Compound; Space group; System; Method; Remark; ¹⁴N nuclear quadrupole coupling constant [MHz]; Voronoi spin population of the atom [electrons]
wurtzite GaN; P63mc; vacancy of Ga, charge -2, spin 1/2, about Cs symmetry, nucleus: N with 3 Ga at 1.92 to 1.93 Å, with the most spin; r2SCAN on HSE06 geometries; -; 3.56; 0.784
beta-Si3N4; -; defect pair of a N vacancy and a Si-on-N antisite (VN–SiN), charge -1, spin 1/2, on the N site with 3 Si at a mean 1.74 Å and the N site with 3 Si at a mean 1.74 Å, about C1 symmetry, nucleus: N with 3 Si at 1.72 to 1.77 Å, 1.77 Å from the atom with the most spin; r2SCAN on HSE06 geometries; this charge is never the stable one; -2.16; 0.067
h-BN; -; defect pair of an interstitial H atom and a B vacancy (H(i)–V(B)), at the measured lattice, charge 0, spin 1, about C2v symmetry, nucleus: N with 1 H at 1.02 Å and 2 B at 1.42 Å, 2.76 Å from the atom with the most spin; r2SCAN on HSE06 geometries; -; 1.86; 0.063
4H-SiC; P63mc; N on C's site next to interstitial N, 4H polytype, charge +1, spin 1/2, on the quasi-cubic site of C, about Cs symmetry, nucleus: N with 1 C at 1.38 Å and 2 Si at 1.67 to 1.72 Å, part of the defect, 1.38 Å from the atom with the most spin; r2SCAN on HSE06 geometries; -; -3.37; 0.069
baddeleyite-type HfO2; -; defect pair of a substitutional N impurity at the O site and a substitutional N impurity at the O site (NO–NO), charge -1, spin 1/2, on the O site with 4 Hf at a mean 2.20 Å and the O site with 4 Hf at a mean 2.20 Å, about Ci symmetry, nucleus: N with 4 Hf at 2.11 to 2.25 Å, part of the defect and with the most spin, mean of 2 alike; r2SCAN on HSE06 geometries; this charge is never the stable one; 3.55; 0.414
AlN; -; substitutional P impurity at the Al site (PAl), charge -3, spin 1/2, about C1 symmetry, nucleus: N with 4 Al at 1.85 to 1.94 Å, 3.07 Å from the atom with the most spin; r2SCAN on HSE06 geometries; this charge is never the stable one; -0.28; 0.043
sinoite (Si2N2O); -; Si vacancy (VSi), charge +1, spin 1/2, about C1 symmetry, nucleus: N with 2 N at 1.29 to 1.31 Å, part of the defect, 2.8 Å from the atom with the most spin; r2SCAN on HSE06 geometries; the state is in doubt; -6.44; 0.002
Si; -; defect pair of substitutional N and substitutional C (NSi–CSi), charge 0, spin 1/2, about C3v symmetry, nucleus: N with 3 Si at 1.83 Å, part of the defect, 3.56 Å from the atom with the most spin; DD-PBE0 on HSE06 geometries; sensitive to the k-mesh; -3.24; 0.007